Simulation summary

crystal, case, theory, remark, result
the aqueous cleavage of the Si-O bond of Si(OH)2-O in the ring Si(OH)2O(SiH2O) (a cluster model of strained SiO2) by two HF, "3 further explicit waters, etchant at 1 mol/L, its parts already together, an alternative to the lowest path found, associative path", DLPNO-CCSD(T)/CBS//B3LYP-D4 plus ωB97M-V/SMD solvation, this method missed its lab check, maximum Gibbs energy rise from the reactants or any minimum to a later transition state at 25 °C 48.9 kJ/mol
the aqueous cleavage of the Si-O bond of Si(OH)3-OTi(OH)3 (a cluster model of a silicate of Ti) by HF, "3 further explicit waters, etchant at 1 mol/L, associative path", ωB97M-V/SMD//B3LYP-D4, "this method missed its lab check; the metal has fewer neighbors than in many solids, so may react far more easily than its film; the metal may hold too few waters; forms with a further bridge, which can be much lower, were left out", maximum Gibbs energy rise from the reactants or any minimum to a later transition state at 25 °C 37.9 kJ/mol; log10 of the pseudo-first-order Eyring rate constant per bond in s⁻¹ at 25 °C and 1 mol/L etchant 6.2